Simulation summary

Compound; Symmetry; System; Method; Computed direct band gap [eV]
monoclinic CuGaTeS; Cc, No. 9; biaxially strained by +1% in the (001) plane; r²SCAN; 0.875
tetragonal LaY2O4I; P4/mmm, No. 123; -; r²SCAN; 2.486
Bi2CuAgO4; P-6m2; -; B3PW91; 3.014
monoclinic C4F12O5Sb2; C2/c, No. 15; -; rev-vdW-DF2; 4.234